Calculated properties

According to CCSD(T)//ωB97X-D3(BJ), the gas-phase dissociative electron attachment e⁻ + Si(NMe2)(OH) → Si(NMe2) + OH⁻ (remark: not checked against measurements) has a thermochemical threshold energy at 0 K of 3.36 eV.

According to PBE0-D3(BJ)/SMD//B3LYP-D4, the aqueous cleavage of the Si-Si bond of Si(OSiH3)2(SiH3)-SiH3 (a cluster model of silicon under its native oxide) by water (3 additional explicit water molecules, pure water, direct pathway without an adduct) (remark: this method missed its lab check) has a Gibbs energy of the reactant complex relative to the separated reactants (25 °C) of 25.5 kJ/mol, a Gibbs energy of the first transition state relative to the separated reactants (Si-O forms, Si-Si breaks and H transfer, 25 °C) of 89.9 kJ/mol, a Gibbs energy of the intermediate relative to the separated reactants (with the bond broken and a new group on the center, 25 °C) of 69.3 kJ/mol, a Gibbs energy of the second transition state relative to the separated reactants (3 H transfers, 25 °C) of 68.4 kJ/mol and a Gibbs energy of the product complex relative to the separated reactants (25 °C) of -80.3 kJ/mol.